We ran DFT-HSE06 on LaYMo2N6 (space group Pm) (remark: doubtful) and found that its directional harmonic mean hole mass ⟨1/m_h*⟩⁻¹ is 1.408 m_0.
We ran DFT-PBEsol on the (100) surface of TiNi2Al5 (space group I4/mmm) (5.9 Å film) and found that its γ_surf is 1.92 J m⁻².
We ran DFT-PBEsol on a neutral Al-on-Rh antisite in RhCu2Al3 (space group P-3m1) (36-atom cell) and found that its electronic density of states near the Fermi level (within about 0.4 eV) is 0.261 states/eV per atom.
We ran DFT-r2SCAN on an As1 Au1 Ca1(11-20) slab (space group P-6m2) (10.8 Å thick film) and found that its electronic density of states near the Fermi level (within about 0.2 eV) is 0.236 states/eV per atom.
We ran DFT-HSE06 on O6 Os2 Sr1 (space group P-31m) (remark: doubtful: it includes the strain energy of another functional's geometry) and found that its formation energy per atom is -1.31 eV atom⁻¹.
When neutral Te on the Se site (site 2 of 5) in a sheet of Ga1 In5 Se5 Te1 (36-site supercell) is calculated with HSE12, the electron affinity (EA) is 3.80 eV.
When Ni substituting for Ru (next to 2 Mo, 5 Ru, 2 Ta and 4 W) in Ta2W2MoRu5 (space group P2/m) (1 in 15) is calculated with HISS, the electronic density of states near the Fermi level (within about 0.4 eV) is 0.278 states/eV per atom.
We ran DFT-r2SCAN on Cd1 Hg2 S3 (space group Cc) and found that its average volume per atom is 25.9 A^3/atom.
When an Ag4 Lu1(100) slab (space group I4/m) (9.9 Å thick film) is calculated with BEEF-vdW, the electronic density of states near the Fermi level (within about 0.2 eV) is 0.488 states/eV per atom.
When a neutral missing P atom in As1 Ca2 Mg1 P1 (space group Cmc2_1) (30-atom supercell, referenced to the pure elements) is calculated with DFT-HSE06 (remark: doubtful: it includes the strain energy of another functional's geometry), the E_f is 4.02 eV.
When a Fe5 Ir1(110) slab (space group P4/mmm) (7.9 Å thick film) is calculated with DFT-HSE06, the net spin moment is 2.67 Bohr magnetons per atom.
When a Ga6 Sc1 Y2(10-10) slab (space group P6/mmm) (19.0 Å thick film) is calculated with DFT-r2SCAN, the electronic density of states near the Fermi level (within about 0.2 eV) is 0.464 states/eV per atom.
When a Mo3 Ti1(010) slab (space group Cmmm) (9.0 Å thick film) is calculated with DFT (LDA), the E_vac − E_F is 4.99 eV.
We ran HISS on the (11-20) surface of Sn2Ge3Se2Te3 (space group R3m) (8.3 Å film) (remark: doubtful: it includes the strain energy of another functional's geometry) and found that its γ_surf is 0.18 J m⁻².
We ran DFT-r2SCAN on Ge2 Nb1 Sc2 Ti1 (space group P-4m2) and found that its lattice parameter along the a axis is 3.910 Å, its lattice parameter c is 7.358 Å, its density is 5.548 g/cm^3, its average nearest-neighbour interatomic distance is 2.783 Å and its average distance d_avg from Ti to the 8 nearest atoms is 2.763 Å.
We ran DFT-r2SCAN on an Al5 Ga1 Mn4(100) slab (space group C2/m) (11.8 Å thick film) and found that its electronic density of states near the Fermi level (within about 0.2 eV) is 0.522 states/eV per atom, its spin polarization near the Fermi level is -30.21 % and its maximum atom-resolved spin moment is 4.058 μ_B.